Calculated properties

Compound  Space group  Method  Result
K6InSn2  R-3m, No. 166  DFT (r2SCAN)  K 3p orbital occupancy per atom 6.0; mean energy of the filled potassium 3p states measured from the Fermi level -16.05 eV; In 5s orbital occupancy per atom 1.3; mean energy of the filled indium 5s states measured from the Fermi level -5.75 eV; In 5p orbital occupancy per atom 2.4; mean energy of the filled indium 5p states measured from the Fermi level -2.26 eV
ScZr5In2  Pbam, No. 55  DFT (r2SCAN)  absorption cross section per unit volume of a small sphere in water from 400 to 700 nm 17 μm²/μm³; absorption cross section per unit volume of a small sphere in water from 700 to 1350 nm 4.4 μm²/μm³